InGaZnO4 with an amorphous structure, O atom (neighbours Ga at 1.86 Å (which has 5 O), Zn at 1.97 Å (4 O), Zn at 2.14 Å (5 O), In at 2.20 Å (5 O)), pristine, quenched model 6
functional: r2SCAN meta-GGA
remark: not checked against measurements; a learned potential made the glass
ΔE_B(O 1s, initial state) with respect to the pristine-film O average: 0.01 eV